Calculated properties

the gas-phase dissociative ionization e⁻ + MoO2Cl(NH2) → MoOCl(NH2) + O⁺ + 2 e⁻ by CCSD(T)//ωB97X-D3(BJ) (remark: not checked against measurements; a large triples correction; a ground state's spin is unsure) -> thermochemical onset at 0 K 20.07 eV
the gas-phase dissociative ionization e⁻ + InH3(CO) → InH3 + CO⁺ + 2 e⁻ by r2SCAN-D4//ωB97X-D3(BJ) (remark: not checked against measurements) -> thermochemical onset at 0 K 14.11 eV
dissociative attachment process e + TaCl3(OH) → Cl + TaCl2(OH)⁻ in the gas phase by ωB97M-V//ωB97X-D3(BJ) (remark: not checked against measurements) -> thermochemical onset at 0 K 3.33 eV
the gas-phase dissociative ionization e⁻ + TiF3Cl → TiF3 + Cl⁺ + 2 e⁻ by PBE0-D3(BJ)//ωB97X-D3(BJ) (remark: not checked against measurements) -> thermochemical onset at 0 K 16.99 eV
gas-phase dissociative electron attachment e⁻ + MoMeCl2 → MoCl2⁻ + CH3 by r2SCAN-D4//ωB97X-D3(BJ) (remark: not checked against measurements) -> thermochemical onset at 0 K 0.05 eV
gas-phase dissociative electron attachment e⁻ + tfac → CH3C(O)CHCCF3 + O⁻, parent molecule: the neutral radical of the trifluoroacetylacetonato ligand by ωB97M-V//ωB97X-D3(BJ) (remark: not checked against measurements) -> thermochemical onset at 0 K 4.05 eV
the gas-phase dissociative electron attachment e⁻ + TaO2H → TaO2⁻ + H by B2GP-PLYP-D3(BJ)//ωB97X-D3(BJ) (remark: not checked against measurements) -> thermochemical onset at 0 K 0.78 eV
gas-phase dissociative ionization e⁻ + BCl(NMe2) → B(NMe2)⁺ + Cl + 2 e⁻ by CCSD(T)//ωB97X-D3(BJ) (remark: not checked against measurements) -> thermochemical onset at 0 K 12.06 eV
gas-phase dissociative electron attachment e⁻ + SiCl2(OMe) → SiCl(OMe) + Cl⁻ by B2GP-PLYP-D3(BJ)//ωB97X-D3(BJ) (remark: not checked against measurements) -> thermochemical onset at 0 K -0.82 eV
gas-phase dissociative electron attachment e⁻ + HfCl4(py) → HfCl3(py)⁻ (rearranged) + Cl, py: pyridine by r2SCAN-D4//ωB97X-D3(BJ) (remark: not checked against measurements) -> thermochemical onset at 0 K 2.63 eV
gas-phase dissociative ionization e⁻ + Mo(OMe)3 → Mo(OMe)2 + OCH3⁺ (rearranged) + 2 e⁻ by r2SCAN-D4//ωB97X-D3(BJ) (remark: not checked against measurements; a ground state's spin is unsure) -> thermochemical onset at 0 K 11.65 eV
the gas-phase dissociative electron attachment e⁻ + SiHMeCl → SiMeCl⁻ + H by PBE0-D3(BJ)//ωB97X-D3(BJ) (remark: not checked against measurements) -> thermochemical onset at 0 K 1.56 eV
ion-pair production in the gas phase (e + AlF3(C2H4) → C2H4⁺ + AlF3⁻ + e) by r2SCAN-D4//ωB97X-D3(BJ) (remark: not checked against measurements) -> thermochemical onset at 0 K 9.86 eV
reaction IrI(CO)(g) + e⁻ → IrI⁻(g) + CO(g) by r2SCAN-D4//ωB97X-D3(BJ) (remark: not checked against measurements; a ground state's spin is unsure) -> thermochemical onset at 0 K 0.79 eV
dissociative ionization of gaseous NbCl5(NH3) to NbCl5⁺ + NH3 + 2e⁻ by electron impact by PBE0-D3(BJ)//ωB97X-D3(BJ) (remark: not checked against measurements) -> thermochemical onset at 0 K 11.11 eV
NbH⁺ + O + 2e⁻ channel in electron ionization of gaseous Nb(O)H by B2GP-PLYP-D3(BJ)//ωB97X-D3(BJ) (remark: not checked against measurements) -> thermochemical onset at 0 K 14.78 eV
the gas-phase dissociative ionization e⁻ + NiH(dmap) → NiH + dmap⁺ (rearranged) + 2 e⁻, dmap: 1-dimethylamino-2-propoxo by B2GP-PLYP-D3(BJ)//ωB97X-D3(BJ) (remark: not checked against measurements; spin-contaminated) -> thermochemical onset at 0 K 8.87 eV
dissociative ionization of gaseous Si(CF3)F to SiF⁺ + CF3 + 2e⁻ by electron impact by ωB97M-V//ωB97X-D3(BJ) (remark: not checked against measurements) -> thermochemical onset at 0 K 10.29 eV
gas-phase ion-pair formation e⁻ + Si(NMe2)2(OH) → Si(NMe2)(OH)⁺ + NMe2⁻ + e⁻ by B2GP-PLYP-D3(BJ)//ωB97X-D3(BJ) (remark: not checked against measurements) -> thermochemical onset at 0 K 9.56 eV
reaction Co(SiCl3)(g) + e⁻ → Co⁺(g) + SiCl3(g) + 2e⁻ by r2SCAN-D4//ωB97X-D3(BJ) (remark: not checked against measurements) -> thermochemical onset at 0 K 10.55 eV
gas-phase dissociative electron attachment e⁻ + Zr(NMe2)(OH)3 → Zr(OH)3 + NMe2⁻ by r2SCAN-D4//ωB97X-D3(BJ) (remark: not checked against measurements) -> thermochemical onset at 0 K 3.06 eV
gas-phase ion-pair formation e⁻ + C5Me5H → C5Me5⁺ + H⁻ + e⁻, parent molecule: pentamethylcyclopentadiene by B2GP-PLYP-D3(BJ)//ωB97X-D3(BJ) (remark: not checked against measurements) -> thermochemical onset at 0 K 9.48 eV
gas-phase dissociative electron attachment e⁻ + AsH2(vinyl) → AsH(vinyl)⁻ + H by PBE0-D3(BJ)//ωB97X-D3(BJ) (remark: not checked against measurements) -> thermochemical onset at 0 K 1.62 eV
the gas-phase dissociative ionization e⁻ + MgClI → MgCl + I⁺ + 2 e⁻ by CCSD(T)//ωB97X-D3(BJ) (remark: not checked against measurements) -> thermochemical onset at 0 K 13.62 eV